DFT results

DFT-PBEsol predicts that RuIr(11-20) (R-3m) (6.7 Å film) has a D(E) averaged from about 0.2 eV below to about 0.2 eV above EF of 1.302 states/eV per atom.
DFT-PBE predicts that MnPtAs(110) (F-43m) (10.5 Å film) has a D(E) averaged from about 0.2 eV below to about 0.2 eV above EF of 0.385 states/eV per atom, a spin polarisation in the vicinity of the Fermi level of 56.66 % and a largest atomic spin magnetic moment of 3.893 μ_B.
DFT-PBEsol gives a (0001) film of Zr (about 13 Å thick) a D(E) averaged from about 0.2 eV below to about 0.2 eV above EF of 1.252 states/eV per atom.
DFT-PBE predicts that Li2AuP(0001) (P63/mmc) (11.7 Å film) has a D(E) averaged from about 0.2 eV below to about 0.2 eV above EF of 0.082 states/eV per atom.